First-principles data

compound, space group, functional, volume per atom [Å^3/atom]
ZnGe2(NH3)2(CH3)2S4, "I212121, #24", HSE06, 21.4